Computed values

[DFT (r2SCAN)] CdBi2O4 (space group No. 135): density ρ = 7.63 g/cm^3, decomposition energy (negative if stable) = 38 meV per atom, E_coh = 3.65 eV per atom
[DFT (r2SCAN)] GdAu3O6 (space group R-3): density ρ = 10.69 g/cm^3, decomposition energy (negative if stable) = 84 meV per atom, E_coh = 4.15 eV per atom
[DFT (r2SCAN)] Fe2SrO4 (space group No. 4): density ρ = 4.26 g/cm^3, decomposition energy (negative if stable) = 8 meV per atom, E_coh = 5.37 eV per atom
[DFT (r2SCAN)] Ga3Si2As3 (space group R3m): density ρ = 4.60 g/cm^3, decomposition energy (negative if stable) = 83 meV per atom
[DFT (r2SCAN)] Ce2Ta3Nb3S12 (space group R32): density ρ = 5.83 g/cm^3, decomposition energy (negative if stable) = -3 meV per atom, E_coh = 5.94 eV per atom
[DFT (r2SCAN)] MnPo7O16 (space group No. 5): density ρ = 8.83 g/cm^3, decomposition energy (negative if stable) = 47 meV per atom, E_coh = 3.82 eV per atom
[DFT (r2SCAN)] Zn4GeO6 (space group No. 143): density ρ = 4.97 g/cm^3, decomposition energy (negative if stable) = 51 meV per atom, E_coh = 4.10 eV per atom
[DFT (r2SCAN)] LiAlSi2N4 (space group Pc): density ρ = 3.13 g/cm^3, decomposition energy (negative if stable) = 3 meV per atom, E_coh = 5.60 eV per atom
[DFT (r2SCAN)] W4Mg3La6N16 (space group No. 220): density ρ = 6.90 g/cm^3, decomposition energy (negative if stable) = 90 meV per atom, E_coh = 5.96 eV per atom
[DFT (r2SCAN)] Li2O (space group No. 136): density ρ = 1.77 g/cm^3, decomposition energy (negative if stable) = 73 meV per atom, E_coh = 3.91 eV per atom [experiment: Li2O (Fm-3m): density 2013 kg/m³ (298 K), cohesive energy 4.16 eV per atom]
[vdW-DF-cx] RhCa3 (space group No. 12): density ρ = 2.85 g/cm^3, Fermi-level density of states = 0.64 per eV per atom
[DFT (r2SCAN)] CdPo (space group No. 216): density ρ = 6.93 g/cm^3, decomposition energy (negative if stable) = -220 meV per atom, E_coh = 1.99 eV per atom [experiment: density 7.2 g/cm³ (sphalerite)]
[DFT (r2SCAN)] AlSc3Te6 (space group No. 146): density ρ = 5.18 g/cm^3, E_coh = 4.07 eV per atom
[DFT (r2SCAN)] Mo2AlLiN4 (space group No. 164): density ρ = 6.36 g/cm^3, E_coh = 5.37 eV per atom
[r2SCAN+rVV10] Be2N3H3B2F4 (space group No. 143): density ρ = 1.86 g/cm^3, decomposition energy (negative if stable) = 15 meV per atom, E_coh = 5.24 eV per atom
[DFT (r2SCAN)] PtNiCo2 (space group No. 131): density ρ = 12.77 g/cm^3, decomposition energy (negative if stable) = 18 meV per atom, E_coh = 5.05 eV per atom, Fermi-level density of states = 0.70 per eV per atom
[r2SCAN+D4] HfGa4Se6 (space group No. 166): density ρ = 5.59 g/cm^3, decomposition energy (negative if stable) = 2 meV per atom
[r2SCAN+rVV10] Nb2OTe4Cl10 (space group No. 2): density ρ = 3.81 g/cm^3, decomposition energy (negative if stable) = -4 meV per atom, E_coh = 3.59 eV per atom
[DFT (r2SCAN)] ordered Ge0.5Si0.5 (space group No. 4): density ρ = 3.91 g/cm^3, decomposition energy (negative if stable) = 8 meV per atom, E_coh = 4.27 eV per atom
[r2SCAN+rVV10] Al4As2S3 (space group No. 1): density ρ = 2.93 g/cm^3, decomposition energy (negative if stable) = 43 meV per atom, E_coh = 4.30 eV per atom
[DFT (r2SCAN)] AlO2H (space group No. 11): density ρ = 3.18 g/cm^3, E_coh = 5.37 eV per atom [experiment: AlO2H (phase not stated): density 3.014 g/cm³]
[r2SCAN+rVV10] ThOTe (space group No. 129): density ρ = 9.58 g/cm^3, decomposition energy (negative if stable) = -97 meV per atom, E_coh = 6.84 eV per atom [experiment: density 9.72 g/cm³ (PbFCl type, X-ray density, X-ray diffraction)]
[DFT (r2SCAN)] Lu2O3 (space group Ia-3): density ρ = 9.51 g/cm^3, E_coh = 7.30 eV per atom [experiment: density 9.481 g/cm³ (cubic)]
[DFT (r2SCAN)] Ir3ThB (space group No. 221): density ρ = 17.20 g/cm^3, decomposition energy (negative if stable) = 91 meV per atom, E_coh = 7.39 eV per atom, Fermi-level density of states = 0.06 per eV per atom